hafnium (Hf) (P6$_{3}$/mmc), vacancy-mediated migration of magnesium, occupying the Hf lattice site, associated with a missing Hf atom / r²SCAN / local magnetic moment on Mg in the transition state 0.01 Bohr magnetons / relaxation volume ΔV$_{rel}$ at the transition state -10.5 Å^3 / shortest Mg-Hf interatomic distance at the saddle point 2.98 angstrom